reaction in which H2O2 in water oxidizes the silicon–germanium bond of the SiGe model cluster SiH2(GeH3)-GeH3, explicit solvation by 2 extra waters, 1 molar etchant, oxidation in more than one elementary step by PBE0-D3(BJ)/SMD//B3LYP-D4 (remark: this method missed its lab check; the change with temperature is unreliable; ωB97M-V's barriers for Ge and SiGe are far above those from measured etch rates) -> per-bond log10 TST rate (rate in s⁻¹) for 1 M etchant at T = 80 °C -5.7
dissociation of adsorbed CH3CH(CH3)OH into adsorbed CH3CH(CH3)O and H on C6H6-precovered Mo(110) (1.7 C6H6 per nm²), A = 1.75 nm² by rev-vdW-DF2 -> O-H separation at the saddle point for the dissociating bond 1.18 Å, magnitude of the TS imaginary frequency with the slab atoms held fixed 1038 cm^-1, q_ads(TS), net Bader charge -0.41 e, ZPE correction to the forward barrier -0.17 eV
Ru on Al sites at the coincidence-matched interface of bilayer graphene with NiAl(110), most compressed Al site substituted, 1 solute/1.04 nm², supercell of 9:20 surface cells, relative rotation 30°, strain in graphene 0.8% and -1.2% by r2SCAN+rVV10 (remark: not checked against measurements; an idealized interface, with no sites tried inside the graphene) -> energy change on moving the solute from a substitutional site in bulk NiAl to the segregation site -0.03 eV
AlF2 on Rh(100) by rev-vdW-DF2 -> closest Al(ads)–Rh(surf) contact 2.56 Å, closest F(ads)–Rh(surf) contact 2.36 Å, length of the longest Al-F bond within the adsorbed species 1.73 Å
HfO4Zr in Pc, no. 7, substitutional Y impurity at the Hf site complexed with the H interstitial, polar orthorhombic phase, Hf and Zr in alternate (001) planes, charge +1, spin 1/2, about C1 symmetry, nucleus: O with 2 Zr at 2.11 to 2.16 Å, 1 O at 2.34 Å and 1 Y at 2.38 Å, with the most spin by hybrid DFT (HSE06) -> isotropic ¹⁷O hyperfine constant A_iso -51.6 MHz, anisotropic part b of the ¹⁷O hyperfine interaction (A∥ = a_iso + 2b) -95.2 MHz, ¹⁷O CQ -10.4 MHz, quadrupolar asymmetry parameter ηQ 0.11, N↑ − N↓ in the atom's Voronoi cell 0.613 electrons, local s-channel spin population (PAW-sphere projection) 0.011 electrons
the aqueous equilibrium [Bi(C6H5O2)(H2O)6]²⁺ ⇌ [Bi(C6H4O2)(H2O)3]⁺ + 3 H2O + H⁺, ligand, in any protonation state: catecholate by ωB97M-V/C-PCM//B3LYP-D4 with no outer waters and a literature proton hydration energy (remark: the same calculation in ωB97M-V/SMD missed its lab check) -> pKa value at 25 °C -10.6
cubic In2O3, substitutional N impurity at the O site complexed with a substitutional Ti impurity at the In site, charge +3, spin 1/2, on the In site with 6 O at a mean 2.19 Å, about C1 symmetry, nucleus: Ti with 5 O at 1.94 to 2.00 Å and 1 N at 1.97 Å, part of the defect, 1.97 Å from the atom with the most spin by hybrid DFT (HSE06) (remark: transition-metal guests' couplings missed their lab check) -> smallest-magnitude principal value of the ⁴⁷Ti hyperfine tensor 2.76 MHz, ⁴⁷Ti principal hyperfine coupling constant (intermediate in magnitude) 3.44 MHz, largest-magnitude principal value of the ⁴⁷Ti hyperfine tensor 4.20 MHz, core-polarization (CP) term of the ⁴⁷Ti contact hyperfine interaction -1.73 MHz
vacant O site with 2 N occupying 2 adjacent O sites, near the amorphous ZrO2/amorphous Al2O3 interface, 0.1 angstroms inside the Al2O3 (amorphous) from interface 1 by hybrid DFT (HSE06) (remark: one site in one model; the glass itself may hold the carrier; the defect moves or rebonds away from this site; includes a wider rearrangement of the stack; this method missed its lab check) -> Et − Ev (0/-2), a-ZrO2 4.36 eV
CH3CHCH2* → CH2CHCH2* + H* on Al/Cu-terminated θ-CuAl2(101) by RPBE//rev-vdW-DF2 (remark: not checked against measurements; the surface itself rearranges) -> energy of reaction with all species adsorbed separately 0.01 eV
clean AlN(10-10) surface, ordered monolayer of the thiol C11H24OS (R-SH → RS* + H*, R = 11-hydroxyundecyl, H* on a surface anion), grafting density 4.32 molecules/nm², 2 per simulation cell by optB88-vdW on rev-vdW-DF2 geometries (remark: this kind of calculation missed its lab check; such changes were mostly too negative) -> change in work function after coating, taken as the vacuum-level step with band bending neglected -0.36 eV
gaseous Al(acac), name: (acetylacetonato)aluminium by G0W0@ωB97X-D3(BJ)//ωB97X-D3(BJ) -> ionization energy of occupied level 1, counted from the highest, degenerate levels grouped 7.3 eV
N(CH3)4⁺-assisted Si–N cleavage by aqueous OH⁻ in the Si(CH3)(NH2)2-NHSiH3 model of SiCN, 3 additional explicit water molecules, 1 M preassociated etchant, associative pathway by ωB97M-V/SMD//B3LYP-D4 (remark: this method missed its lab check; ωB97M-V's Si-N barriers are far below those from measured etch rates) -> in vacuo electronic energy contribution to the free energy of activation at 25 °C -10.4 kJ mol⁻¹, solvation contribution to the Gibbs free energy of activation (implicit solvent, 25 °C) 7.5 kJ mol⁻¹, ΔZPE term of the free-energy barrier ΔG‡ at 25 °C 15.2 kJ mol⁻¹, thermal enthalpy contribution to the Gibbs free energy of activation at 25 °C -3.8 kJ mol⁻¹, entropic barrier −TΔS‡ at 25 °C 62.7 kJ mol⁻¹
bare CoSi2(111), ending in a Si-Co-Si trilayer, surface Co atom (bonded to 7 Si, and to I of the adsorbate; 0.5 Å below the adsorbate-free surface's top heavy atom; one of 3 alike) beside intact adsorbed SiI4, coverage 0.91 per nm² by r2SCAN ΔSCF on r2SCAN+rVV10 geometries (remark: its lab check passed, but had no case like this; its calibration, in a metal, may not carry over; at best metastable, as a reacted form is lower) -> binding energy of the Co 2p3/2 photoemission line (zero at the Fermi level, calibrated using one measured line) 778.27 eV
hexagonal B2Hf in P6/mmm, no. 191, substitutional Bi impurity at the Hf site by DFT (r2SCAN) (remark: not checked against measurements; may not be converged with the cell's size) -> solution energy of Bi relative to bulk Bi and bulk Hf 9.25 eV
unsupported (-111) nanosheet comprising 6 cationic layers of m-Hf0.5Zr0.5O2 (P21/c), alternating Hf/Zr cation planes, unpassivated, 1 Zn_Hf + 1 V_O per 44 Å² surface cell, dopants in the subsurface (second) cation layer by PBEsol on r2SCAN+rVV10 geometries (remark: not checked against measurements) -> E_sol relative to wurtzite ZnO (taken up) and monoclinic HfO2 (given off) 1.709 eV per Zn, vacuum-level step change ΔΔE_vac (doped minus undoped, dopant side minus opposite side) -0.04 eV
bare anatase TiO2(101), ordered monolayer of the thiol C6H6S (R-SH → RS* + H*, R = phenyl, H* on a surface anion) by rev-vdW-DF2 (remark: not checked against measurements; a small difference, which magnifies errors; at one density or more, not every molecule is bonded to the surface; at one density or more, protons moved, so the layer isn't quite the equation's product) -> ΔE_rxn per additional molecule for a coverage change from 3.45 to 5.17 nm⁻² (exothermic if negative) -0.3 eV
exchange equilibrium [SiO2(OH)2]^2- + C6H6O3 <=> [SiO2(C6H5O3)(OH)]^2- + H2O in aqueous medium, ligand, in any protonation state: maltolate by ωB97M-V/SMD//B3LYP-D4 with 12 explicit outer waters (remark: not checked against measurements, and ωB97M-V/SMD's mean absolute error on binding constants is 2.5 log units; a structure keeps a stray imaginary mode) -> base-10 logarithm of the equilibrium constant at 25 °C 1.0, standard Gibbs free energy of reaction at 25 °C -5.5 kJ mol⁻¹
baddeleyite-type HfO2, substitutional Ir impurity at the Hf site, charge 0, spin 1/2, about C1 symmetry, nucleus: Hf with 7 O at 2.05 to 2.29 Å, 3.35 Å from the atom with the most spin by r2SCAN on HSE06 geometries (remark: hardly checked against measurements for such a metal; the isotropic part lacks core polarization) -> isotropic hyperfine coupling constant of ¹⁷⁷Hf 12.3 MHz, ¹⁷⁷Hf anisotropic hyperfine parameter b (A∥ = a + 2b) 0.80 MHz
(001)-oriented polar orthorhombic HfO2 (space group Pca2_1) between short-circuited titanium-terminated TiN(111) electrodes, 10 cation planes thick, rock-salt TiN strained to fit the film, abrupt single-domain model, polarization counted from cubic fluorite, at the interface that the polarization points away from by r2SCAN+rVV10 (remark: not checked against measurements) -> number of contacts per unit area between film O and electrode Ti atoms 22.9 per nm², d_min(O_film–Ti_electrode) 2.06 Å, mean separation of film O and electrode Ti atoms in contact across the interface 2.16 Å, number of contacts per unit area between film Hf and electrode Ti atoms 28.0 per nm², d_min(Hf_film–Ti_electrode) 2.92 Å, mean separation of film Hf and electrode Ti atoms in contact across the interface 3.45 Å
oxygen vacancy near the interface of a HfO2/SiO2 bilayer on (001)-oriented Si0.75Ge0.25 strained to the lattice parameter of Si, 2.5 Å into the amorphous SiO2 from interface 1, the upper (001) face of Si0.75Ge0.25 against SiO2, at a site bonded to 2 Si, Fermi level at the VBM of Si0.75Ge0.25, against O2 molecules by HISS (remark: one site in one model; not checked against measurements) -> formation energy, charge state +2 8.41 eV, formation energy, charge state +1 8.30 eV, formation energy, charge state 0 6.16 eV
Si(OEt)4 adsorbed on Si0.5Ge0.5(100), with OH on each dimer's Si and H on its Ge, on alternate sides of the row, coverage 0.82 per nm², intact by ωB97M-V//r2SCAN+rVV10 (remark: not checked against measurements; one random arrangement of the alloy) -> adsorption energy (negative if bound) -1.09 eV
4H-CSi in P63mc, no. 186, C-on-Si antisite complexed with a substitutional Mg impurity at the Si site, lowest-energy configuration for each charge state by DD-r2SCAN (remark: the spin is unsure; not checked against measurements) -> minimum principal component of the elastic dipole tensor for q = 0 (positive = expansive) -3.2 eV, P2 (q = 0), elastic dipole tensor eigenvalue with P1 ≤ P2 ≤ P3 (positive for expansion) -0.7 eV, largest eigenvalue of the defect force-dipole tensor at charge 0 (positive when the defect expands the lattice) 16.2 eV
In-Ga-O in the amorphous phase (In:Ga at. ratio 1:2), metal atom (of those within 4 Å) whose 1s level changes most at an O vacancy (charge +2) by DFT (r2SCAN) (remark: such values missed their lab check; a learned potential made the glass; some sites include a lasting rearrangement of the glass) -> ⁷¹Ga QCC magnitude (C_Q), avg. of 21 sites where the metal is Ga 28.5 MHz, ⁷¹Ga QCC magnitude (C_Q), min. of 21 sites where the metal is Ga 10.9 MHz, greatest absolute value of e²qQ/h (C_Q) for ⁷¹Ga among 21 such sites occupied by gallium 64.5 MHz, std. dev. (1σ) of abs(C_Q) for ⁷¹Ga over 21 sites where the atom is Ga 15.8 MHz, average absolute ⁷¹Ga C_Q of the 3 Ga sites with 3 O bonds 62.5 MHz, average absolute ⁷¹Ga C_Q of the 16 Ga sites with 4 O bonds 23.7 MHz
gas-phase ion-pair formation e⁻ + Mo(NtBu)(NMe2) → Mo(NtBu)⁻ + NMe2⁺ (rearranged) + e⁻ by r2SCAN-D4//ωB97X-D3(BJ) (remark: not checked against measurements) -> thermochemical threshold at 0 K 8.78 eV
zircon-type O4SiZr, substitutional F impurity at the O site, charge state 0, total spin 1/2, point group approx. Cs by r2SCAN on HSE06 geometries (remark: this charge is never the stable one) -> integrated spin density summed over all F sites 0.05 electrons, integrated spin density summed over all O sites 0.17 electrons, integrated spin density summed over all Si sites 0.01 electrons, integrated spin density summed over all Zr sites 0.76 electrons
alpha-Al2O3 in R-3c, no. 167, substitutional Zn impurity at the Al site complexed with a missing Al atom, charge -1, spin 3/2, about C1 symmetry, nucleus: Al with 6 O at 1.82 to 2.00 Å, 3.71 Å from the atom with the most spin, mean of 2 alike by DD-PBE0 on HSE06 geometries (remark: the ground state is unsure; the isotropic part lacks core polarization) -> ²⁷Al isotropic hyperfine coupling constant -8.38 MHz, b(²⁷Al) = (A∥ − A_iso)/2 0.50 MHz
hexagonal AlSc2 in P63/mmc, no. 194, randomly placed Al atoms on Sc sites, 5.9 defects per 100 lattice sites, i.e. 9% of the Sc sublattice by DFT (PBEsol) -> RMS atomic displacement from lattice sites 0.17 Å, ε_max, largest principal strain against the volume-matched perfect crystal, in any cell, ±2 pp 0.3 %
Si (Fd-3m) with V on 3.12% of the Si sites (1.5×10²¹ cm⁻³), periodic array of neutral dopants, at the undoped r2SCAN lattice, no spin-orbit coupling by TASK on r2SCAN geometries (remark: not checked against measurements; its carriers are neither clearly free nor bound; the valence band edge is ill-defined) -> mean energy of the minority-spin V d level in the conduction band relative to the VBM 3.01 eV, minority-spin V d resonant band minimum in the conduction band relative to the VBM 2.19 eV, E_top of the minority-spin V d conduction-band level − E_VBM 4.18 eV, occupancy f of the V-d level in the CB (minority spin) 0.0 %, V-projected weight of the minority-spin V d level within the conduction band 36 %
unsupported (111) nanosheet comprising 6 cationic layers of m-HfO2 (P21/c), clean film with 2 Y on the Hf sublattice and 1 O vacancy per cell (A = 49 Å²), Y in the cation layer nearest the vacuum by r2SCAN+rVV10 (remark: not checked against measurements; the k-mesh can miss a band edge) -> E_vac − E_VBM at the surface closest to the dopants 6.67 eV, E_vac − E_VBM at the far surface 6.98 eV, dopant-side electron affinity 2.35 eV, electron affinity (EA) at the face farther from the dopants 2.66 eV, calculated bandgap (counting any surface states) 4.3 eV
a Si vacancy near the interface of Si2N2O on Si(001), 5.0 Å into the Si from interface 2, at a site bonded to 4 Si by HISS (remark: one site in one model; a nearby site is lower; a lower state of another sort isn't counted; the same calculation in HSE06 missed its lab check) -> ε(0/-1) − E_VBM, Si 1.13 eV
initially bare monoclinic WO3(001), after replacing 0.9 O per nm² by S, 1.08 nm² cell by HSE06//r2SCAN+rVV10 -> highest occupied state of the slab's upper half relative to the vacuum level -8.45 eV, local LUMO energy in the slab's upper half (vacuum level as zero) -6.44 eV
SiN:H (Si-rich, amorphous, H content 13 at.%, model Si52N56H16), reaction Si-Si + HCl → Si-Cl + H-Si of one molecule with one Si-Si bond, scission of a representative 2.44 Å Si–Si bond, attacked end attached to 3 N and 1 Si, leaving end to 3 N and 1 Si at 90°, 114° and 119° relative to the scissile bond by r2SCAN+rVV10 (remark: this method missed its lab check on reaction energies; the glass is a bond-switching model) -> ΔrG at 25 °C and gas partial pressures of 1 bar each 2.16 eV, ΔrG at 400 °C and gas partial pressures of 1 bar each 2.80 eV, ΔrG at 900 °C and gas partial pressures of 1 bar each 3.63 eV